non-crystalline As$_{11}$Sb$_{17}$Se$_{61}$S$_{11}$ (at.%) by r2SCAN+rVV10 (remark: a learned potential made the glass) -> zero-frequency dielectric constant 21.0
non-crystalline (SiO$_2$)$_{0.79}$(ZrO$_2$)$_{0.21}$ by r2SCAN (remark: a learned potential made the glass) -> zero-frequency dielectric constant 5.456
non-crystalline (SnO$_2$)$_{0.56}$(MgO)$_{0.23}$(ZnO)$_{0.16}$(WO$_3$)$_{0.05}$ by r2SCAN (remark: a learned potential made the glass) -> zero-frequency dielectric constant 13.429
non-crystalline P$_{14}$Se$_{86}$ (at.%) by r2SCAN (remark: a learned potential made the glass) -> zero-frequency dielectric constant 9.194